Simulation summary

r²SCAN gives VCo5Ga2 in I4/mmm, tetragonal a plasma frequency ωp of 3.31 eV, a Fermi velocity vF (rms) of 2.81 ×10⁵ m/s, an electrical resistivity times electron MFP of 16.2 ×10⁻¹⁶ Ω m², a lowest plasma frequency ωp of 2.40 eV, a maximum Drude plasma frequency of 3.69 eV and an electrical resistivity times electron mean free path (ρ·λ) for transport along the best axis of 13.1 ×10⁻¹⁶ Ω m². r2SCAN+rVV10 predicts that SrYCuTe2Se in Cmcm, orthorhombic has an effective electron mass in the a direction of 0.32 m₀, an electron effective mass along b of 0.66 m₀ and an electron effective mass along c of 0.84 m₀.